First-principles data

The reaction O-H* + Hf(OtBu)4 → O-Hf(OtBu)3* + tBuOH (Hf(OtBu)4 = tetrakis(tert-butoxo)hafnium) on amorphous TiO$_2$ film surface with an areal OH density of 4.1/nm² (lateral cell area 1.46 nm², under 10 Pa of gas) was studied in transition-state theory on r2SCAN+rVV10 (remark: this method missed its lab check on sticking probabilities; an upper limit; no saddle was found; one patch of a glass that a learned potential made; the path is probably at a poor site), where its log10 of the reaction probability per collision (250 °C) equals 0.0.
An O atom (bonded to 2 In, 1 Ga and 1 Zn; 3.61 Å from the defect) at interstitial H (charge -1; as a hydroxyl; nearest metals Ga at 2.4 Å, In at 2.5 Å, Zn at 2.6 Å, In at 2.7 Å and Zn at 2.7 Å) in melt-quenched amorphous InGaZnO$_4$ (quench rate 270 K/ps) was studied in r²SCAN (remark: not checked against measurements; a learned potential made the glass; it may ionize in a larger cell; metals trap two of the electrons, and in HSE06 such forms are almost never as stable as charge +1; includes a lasting rearrangement of the glass; without the cell's charged background, about 0.2 eV higher per unit of positive charge; with the core hole its sign may differ), where its initial-state O 1s binding-energy shift (relative to its element's mean in the defect-free film) equals 0.38 eV and its initial-state O 1s binding-energy shift (relative to the same atom without the defect) equals -0.06 eV.